Computed values

- m-hafnia, native O interstitial next to a W substitutional on Hf (O_i–W_Hf), charge -1, spin 1/2, about C1 symmetry, nucleus: O with 1 W at 1.99 Å and 2 Hf at 2.07 to 2.14 Å, 1.99 Å from the atom with the most spin: DD-PBE0 on HSE06 geometries isotropic part of the ¹⁷O hyperfine tensor 0.64 MHz, electron–nuclear dipolar coupling constant T for ¹⁷O (A∥ = A_iso + 2T) -7.11 MHz, ¹⁷O nuclear quadrupole coupling e²Qq/h -3.40 MHz, net unpaired spin inside the atomic Voronoi polyhedron 0.048 electrons